Simulation summary

We ran PET-OMat-S (machine-learned potential) on a 2D slab of InGa2Sb3Te9 (remark: doubtful: the cell and its end members may not have kept one structure) and found that its enthalpy of mixing from the two-dimensional end members InSbTe3 and GaSbTe3 of the same structure type is 0.679 meV atom⁻¹.